Calculated properties

Calculations on V4Ti2O9 (P-3c1, no. 165) with r²SCAN+U yield a volume per atom of 10.3 A^3/atom.
With the study of a defect (r²SCAN, against HSE06's band edges), we obtain for cobalt in an interstitial position (Co_i) in triclinic CaSi2O5 a defect formation energy (DFE) with EF at the center of the band gap, under defect-favoring growth conditions of 3.64 eV and an interstitial formation energy at mid-gap (elemental reference) of 3.64 eV.
Calculations on GaInO2 (Ima2, no. 46) with an optimally tuned hybrid with spin-orbit coupling yield a calculated E_gap of 1.04 eV.
With the study of adsorption in HSE06+D4 (starting from r²SCAN's structures), we obtain for the MoSc2 (001) surface (P4/nmm, no. 129) a HSE06+D4 adsorption energy of hydrogen of -1.02 eV.
Calculations on Mg7CdIn8Se16S4 (P3m1) with HSE06+D3 yield a volume per atom of 24.0 A^3/atom.
With RPBE, we obtain for the Cu4Tb3Ge4 (121) surface (Immm, no. 71) a RPBE adsorption energy of H of -0.323 eV.
With r²SCAN, averaged at 300 K, over all directions, we obtain for Al2CuAgO4 (P-6m2, no. 187) a ⟨mh*⟩ of 3.45 m₀.
Calculations on Cr2O5P (C2/c, no. 15) with r²SCAN+U+rVV10 yield a crystallographic density Dx of 4.02 g/cm³ and a formation energy with respect to competing phases of 51 meV/atom.